{"compound": "the gas-phase ion-pair formation e⁻ + OtBu → Me2CO⁺ + CH3⁻ + e⁻", "system": "parent molecule: tert-butoxyl radical", "method": "B2GP-PLYP-D3(BJ)//ωB97X-D3(BJ)", "remark": "not checked against measurements", "thermochemical threshold at 0 K [eV]": 9.66}
{"compound": "gas-phase dissociative electron attachment e⁻ + ZnEt(SH) → ZnEt + SH⁻", "method": "ωB97M-V//ωB97X-D3(BJ)", "remark": "not checked against measurements", "thermochemical threshold at 0 K [eV]": 1.41}
{"compound": "gas-phase dissociative ionization e⁻ + BCl2(SMe) → BCl(SMe)⁺ + Cl + 2 e⁻", "method": "B2GP-PLYP-D3(BJ)//ωB97X-D3(BJ)", "remark": "not checked against measurements", "thermochemical threshold at 0 K [eV]": 11.81}
{"compound": "electron-induced loss of a singly charged fluorine cation from gas-phase ZnF(NH2) leaving neutral Zn(NH2) and 2 free electrons", "method": "CCSD(T)//ωB97X-D3(BJ)", "remark": "not checked against measurements", "thermochemical threshold at 0 K [eV]": 22.84}
{"compound": "the gas-phase ion-pair formation e⁻ + GeCl2(OMe2) → GeCl2⁻ + Me2O⁺ + e⁻", "method": "ωB97M-V//ωB97X-D3(BJ)", "remark": "not checked against measurements", "thermochemical threshold at 0 K [eV]": 9.00}
{"compound": "gas-phase dissociative ionization e⁻ + BH3(NHMe2) → BH2(NHMe2) + H⁺ + 2 e⁻", "method": "PBE0-D3(BJ)//ωB97X-D3(BJ)", "remark": "not checked against measurements", "thermochemical threshold at 0 K [eV]": 17.78}
{"compound": "the gas-phase dissociative electron attachment e⁻ + Al(iBu) → Al⁻ + iBu", "method": "PBE0-D3(BJ)//ωB97X-D3(BJ)", "remark": "not checked against measurements", "thermochemical threshold at 0 K [eV]": 2.19}
{"compound": "the gas-phase dissociative ionization e⁻ + Ru(C2Me2)(CO)4 → Ru(CO)4 + MeC≡CMe⁺ + 2 e⁻", "system": "C2Me2: 2-butyne", "method": "ωB97M-V//ωB97X-D3(BJ)", "remark": "not checked against measurements", "thermochemical threshold at 0 K [eV]": 10.32}
{"compound": "gas-phase DEA reaction ZrI4 + e⁻ → ZrI3 + I⁻", "method": "PBE0-D3(BJ)//ωB97X-D3(BJ)", "remark": "not checked against measurements", "thermochemical threshold at 0 K [eV]": 0.45}
{"compound": "dissociative electron ionisation of isolated SiO(OH)2 (products: SiO(OH), OH⁺, 2 e⁻)", "method": "ωB97M-V//ωB97X-D3(BJ)", "remark": "not checked against measurements", "thermochemical threshold at 0 K [eV]": 18.38}
{"compound": "process MnS(g) + e⁻ → Mn⁺(g) + S(g) + 2e⁻", "method": "ωB97M-V//ωB97X-D3(BJ)", "remark": "not checked against measurements", "thermochemical threshold at 0 K [eV]": 10.28}
{"compound": "gas-phase dissociative electron attachment e⁻ + Ta(NtBu)Br2 → TaBr2 + NtBu⁻", "method": "B2GP-PLYP-D3(BJ)//ωB97X-D3(BJ)", "remark": "not checked against measurements; a ground state's spin is unsure", "thermochemical threshold at 0 K [eV]": 6.32}
{"compound": "the gas-phase dissociative ionization e⁻ + SbOCl → SbO⁺ + Cl + 2 e⁻", "method": "B2GP-PLYP-D3(BJ)//ωB97X-D3(BJ)", "remark": "not checked against measurements", "thermochemical threshold at 0 K [eV]": 11.31}
{"compound": "the gas-phase dissociative electron attachment e⁻ + HOI → IO + H⁻", "method": "PBE0-D3(BJ)//ωB97X-D3(BJ)", "remark": "not checked against measurements", "thermochemical threshold at 0 K [eV]": 3.38}
{"compound": "gas-phase dissociative electron attachment e⁻ + SnHEt → SnH + C2H5⁻", "method": "B2GP-PLYP-D3(BJ)//ωB97X-D3(BJ)", "remark": "not checked against measurements", "thermochemical threshold at 0 K [eV]": 2.44}
{"compound": "dipolar dissociation (DD) channel e⁻ + InHI → I⁻ + [InH]⁺ + e⁻ (gas phase)", "method": "B2GP-PLYP-D3(BJ)//ωB97X-D3(BJ)", "remark": "not checked against measurements", "thermochemical threshold at 0 K [eV]": 6.69}